First-principles data

[PBE] hexagonal WSi2 (P6222): lattice constant a = 4.614 Å, lattice constant c = 6.646 Å, density = 9.758 g/cm³, mean distance to the nearest neighbour = 2.579 Å; vs experimental value: a = 4.614, c = 6.414 Å (CrSi2 type, hexagonal, 300 K), density = 10.12 g/cm³ (CrSi2 type (C40), X-ray density)
[PBE] DyNi₄C (P6/mmm): lattice constant a = 4.996 Å, lattice constant c = 6.758 Å
[LDA] SnPtS₄ (P3m1): mean electron mass = 0.53 m_e
[MACE-MPA-0+D3(BJ) (machine-learned potential)] Cs₂SeBr₆ (Fm-3m), +2.4% [111] uniaxial strain: volume = 35.5 Å³/atom
[LDA] PdCuIn (P3m1) (remark: doubtful: it includes the strain energy of another functional's geometry): energy of formation = -0.18 eV/atom
[LDA] Sr₂ZrNbO₆ (P4/mmm), P = 4 GPa: calculated band gap = 0.00 eV
[PBEsol] Li₄AuCuSb₂ (R3m), +1% isotropic strain within the (0001) plane: strain normal to the (0001) plane = -0.305 %
[PBEsol] γ-TiAl (P4/mmm), -2% [100] uniaxial strain: lattice constant c = 4.081 Å, density = 3.972 g/cm³, mean distance to the nearest neighbour = 2.740 Å, shortest distance from Al to its first shell of neighbours = 2.740 Å, longest distance from Al to its first shell of neighbours = 2.828 Å, mean transverse strain = 0.545 %; vs experimental value: TiAl (tetragonal P4/mmm): a = 2.831, c = 4.067 Å (phase in multiphase Ta-doped Ti-Al alloy, XRD Rietveld refinement); unstrained TiAl (γ, L1_0, P4/mmm): density = 3.837 g/cm³
[rev-vdW-DF2] WSeTe (P-6m2), -1% isotropic strain within the (0001) plane: lowest optical phonon at the zone centre (negative if imaginary) = 23.08 cm⁻¹
[PET-MAD-S 1.6 (machine-learned potential)] K₂ZnSiSe₄ (I-4): shear modulus (Hill average) = 11.77 GPa, Young's modulus (Hill average) = 31.03 GPa, elastic constant C11 = 64.13 GPa, elastic constant C12 = 22.62 GPa, elastic constant C13 = 19.86 GPa, elastic constant C33 = 27.33 GPa
[PBEsol] Fe₄Co₅Ni (P4/mmm), -3% [100] uniaxial strain: calculated band gap = 0.00 eV
[MACE-MPA-0 (machine-learned potential)] ScInAl₂O₆ (R3), +1% isotropic strain within the (11-20) plane: volume = 10.4 Å³/atom
[PET-OMat-S (machine-learned potential)] rock-salt HfC (Fm-3m), -3% biaxial strain in the (001) plane: lowest optical phonon at the zone centre (negative if imaginary) = 332.1 cm⁻¹
[PBEsol] Ni₂CuSn (R3m): energy of formation = -0.14 eV/atom
[PBEsol] α-rhombohedral B, +3% [1-100] uniaxial strain: energy relative to the unstrained cell = 8.306 meV/atom, uniaxial stress, positive in tension = 12.30 GPa
[LAK] LiMg₆InO₈ (P4/mmm), +1.5% isotropic strain within the (110) plane (remark: doubtful: it includes the strain energy of another functional's geometry): energy relative to the unstrained cell = 9.153 meV/atom
[HSE03] β-SiC: calculated smallest direct gap = 5.471 eV; vs experimental value: smallest direct gap = 6.0 eV (3C, 298 K)
[PBE] IrCo₂NiSi₈ (R3m): volume = 13.6 Å³/atom
[PBEsol+D3(BJ)] InGaN2 (P4/mmm), at 20 GPa: volume = 10.1 Å³/atom
[r²SCAN] Zr2CN (P4/mmm), +1.2% shear strain between [110] and [001]: mean distance to the nearest neighbour = 2.294 Å, shortest distance from N to its first shell of neighbours = 2.289 Å, longest distance from N to its first shell of neighbours = 2.377 Å
[PBEsol] BaSrTi2O6 (Amm2), +2.4% biaxial strain in the (001) plane, other dimensions held (remark: without LO-TO splitting): top optical phonon = 644 cm-1
[r²SCAN] B2 AgMg (remark: without LO-TO splitting): top optical phonon = 206 cm-1
[CHGNet 0.3.0 (machine-learned potential)] WMoS₃O (Imma) (remark: doubtful: the cells may differ in a second way, such as a distortion that only some of them made, so their differences needn't come from the stated change): energy relative to the Amm2 order = -12.01 meV/atom
[vdW-DF] ordered Cd₀.₂₅Zn₀.₇₅S₀.₇₅Se₀.₂₅ (P3m1): volume = 24.2 Å³/atom